First-principles data

Within CHGNet 0.3.0 (machine-learned potential), CoK$_2$F$_2$Br$_2$ (C2/m) is found to have an arithmetic mean of the Voigt and Reuss shear moduli of 7.42 GPa, a Young's modulus E in the Hill approximation of 20.08 GPa and a ν$_{VRH}$ of 0.353.

Ta3Nb2V2N7 (P3m1) was studied in PBEsol, where its arithmetic mean of the Voigt and Reuss shear moduli equals 243.7 GPa, its Young's modulus E in the Hill approximation equals 592.3 GPa, its C11 equals 634.8 GPa, its C12 equals 206.0 GPa and its C13 equals 150.9 GPa.

Within SevenNet-0 (machine-learned potential), Ga$_2$MnMg$_6$ (P$\bar{6}$2m) (remark: not the ground state) is found to have an arithmetic mean of the Voigt and Reuss shear moduli of 13.98 GPa, a Young's modulus E in the Hill approximation of 37.61 GPa, a C11 of 64.45 GPa, a C12 of 31.56 GPa, a C13 of 29.30 GPa and a C33 of 57.32 GPa.

NiPd$_2$Co$_2$ (R3m) was studied in PET-OMat-S (machine-learned potential), where its arithmetic mean of the Voigt and Reuss shear moduli equals 75.05 GPa, its Young's modulus E in the Hill approximation equals 198.2 GPa, its C11 equals 313.1 GPa, its C12 equals 136.2 GPa, its C13 equals 110.2 GPa and its C33 equals 315.3 GPa.